Compound  Space group  Method  G [GPa]  Young's modulus of elasticity [GPa]
V<sub>2</sub>B<sub>3</sub>N<sub>2</sub>F<sub>7</sub>  #188  r2SCAN+U+rVV10  24  60